Computed values

Task: estimate the GGA-PBE result for GaB3As4 (space group #160).
Answer: density of states within about 0.2 eV of the Fermi energy 0.054 states/eV per atom

Task: estimate the GGA-PBEsol result for AsTe2I (space group #51).
Answer: density of states within about 0.2 eV of the Fermi energy 0.378 states/eV per atom

Task: estimate the GGA-PBE result for W2MoCrN4 (space group #156) (+2% biaxial strain in the (10-10) plane) (remark: doubtful).
Answer: density of states within about 0.2 eV of the Fermi energy 0.492 states/eV per atom, strain-induced change in total energy 17.39 meV per atom and ⟨σ∥⟩ (tension positive) 13.94 GPa

Task: estimate the vdW-DF-cx result for ReSSe (space group P-3m1).
Answer: enthalpy of formation -0.28 eV per atom

Task: estimate the LAK result for SrSnNb2O6 (space group #123).
Answer: density of states within about 0.2 eV of the Fermi energy 0.344 states/eV per atom

Q: What does revPBE give for BaSrZr2O6 (space group P4/mmm) (remark: doubtful: it includes the strain energy of another functional's geometry)?
A: The enthalpy of formation is -3.21 eV per atom.

Task: estimate the LDA result for an ultrathin sheet of GeSnS2Se2 (-2.4% uniaxial strain along a shortest lattice vector).
Answer: CBM depth below vacuum 5.83 eV

Task: estimate the PBEsol+SOC result for InSe (space group Fm-3m) (on the lattice of InTe).
Answer: density of states within about 0.2 eV of the Fermi energy 0.651 states/eV per atom and Fermi velocity averaged over the Fermi surface 6.573 10⁵ m/s